Calculated properties

## silicon (Si), interstitial rhenium, charge 0, spin 1/2, about D2 symmetry, nucleus: Re with 10 Si at 2.45 to 2.73 Å, part of the defect and with the most spin
hybrid DFT (HSE06) results
remark: transition-metal guests' couplings missed their lab check; sensitive to the k-mesh; the orbital term is left out, and may be large
isotropic ¹⁸⁷Re hyperfine coupling a: -70.1 MHz
axial ¹⁸⁷Re hyperfine coupling b (A∥ = a + 2b): -65.3 MHz